Computed values

[HISS] C5Ti6, slab model of the (110) surface, thickness ~9 Å, Nb replacing the outermost Ti atoms: magnetic moment per atom = 0.11 μ_B/atom
[GGA-PBEsol] Br4Cl2RuTl2(110) slab [C2/m], 22.6-Å-thick slab: magnetic moment per atom = 0.22 μ_B/atom
[GGA-PBEsol] Cr2O8Sr3(100) slab [C2], 8.6-Å-thick slab: magnetic moment per atom = 0.15 μ_B/atom
[GGA-PBEsol] EuPd3 [Pm-3m]: magnetic moment per atom = 1.59 μ_B/atom
[DFT-LDA] Mn2GeO4 [Pbam], (010) surface, 13.9 Å film (remark: not the ground state): magnetic moment per atom = 1.40 μ_B/atom
[GGA-PBEsol] CoIn2(010) slab [Fddd], 9.4-Å-thick slab: magnetic moment per atom = 0.25 μ_B/atom
[HSE] NiRh2 [Pmmn]: magnetic moment per atom = 0.64 μ_B/atom
[LDA+U] FeHf2PtSb2(110) slab [I-42d], 6.6-Å-thick slab: magnetic moment per atom = 0.22 μ_B/atom
[r²SCAN] CrIr [P4/mmm], (110) surface, 13.1 Å film (remark: doubtful: the cells may be in different spin or electronic states, so their differences needn't come from the stated change): magnetic moment per atom = 1.21 μ_B/atom
[v2-sregTM] Mn2S6Ta [C2/m], 2D slab, number of layers: 2 (remark: doubtful: the k-mesh, or the interpolation on it, may be too coarse): magnetic moment per atom = 0.58 μ_B/atom
[r²SCAN] BaNbO6Rh [P312]: magnetic moment per atom = 0.22 μ_B/atom
[HISS] C2MnY(11-20) slab [P63/mmc], 6.7-Å-thick slab: magnetic moment per atom = 0.75 μ_B/atom